* AlH(EtCp) adsorbed on Al-terminated RuAl(100): optB88-vdW//rev-vdW-DF2 (remark: the same calculation in rev-vdW-DF2 missed its lab check) formation energy referenced to solid Al and gas-phase CH4 and H2 5.86 eV
* amorphous In-Ga-O with In:Ga = 1:5, Ga atom (neighbours O at 1.85, 1.88, 1.89 and 2.05 Å; nearest metal Ga at 2.71 Å; 1.48 Å from the defect) at an O vacancy (charge +1; the missing O was bonded to 3 Ga; nearest metals Ga at 1.5 Å, Ga at 1.9 Å, Ga at 2.1 Å, Ga at 3.2 Å and Ga at 3.5 Å): HSE06 on r²SCAN geometries (remark: not checked against measurements; a learned potential made the glass; this method's Ga and In couplings were 30 to 70% too small in two measured radicals; the isotropic part lacks core polarization; this form is never the stable one in HSE06) isotropic hyperfine coupling a_iso of gallium-69 364 MHz, principal ⁶⁹Ga hyperfine coupling constant of smallest magnitude 339 MHz, ⁶⁹Ga HFC tensor principal value of intermediate magnitude 343 MHz, ⁶⁹Ga hyperfine coupling Azz (largest-magnitude principal value) 410 MHz
* clean molybdenum (110) surface, ordered monolayer of the thiol C12H10S (R-SH → RS* + ½ H2, R = biphenyl-4-yl), packing density 4.77 molecules/nm², 2 per supercell: rev-vdW-DF2 mean molecule–substrate bond count 3 per molecule, mean bond length between adsorbate S and surface Mo 2.45 angstrom
* gas-phase reaction CH3CH2OH + Si(O)(OSiH3)2 → Si(OH)(OSiH3)2(OCH2CH3), second reactant: a molecular model of a silanone, which is an Si=O; surface modeled: silica: ωB97X-D3(BJ) ΔSr(T = 298 K, P = 1 bar) -160.4 J/(mol K), zero-point energy correction to the reaction enthalpy 6.1 kJ/mol